First-principles data

formula; method; largest local d moment surviving at long times in the paramagnet [μB]; largest equal-time local magnetic moment of any d shell [μB]
Heusler TaRu2Al; PBEsol+DMFT; 0.071; 1.431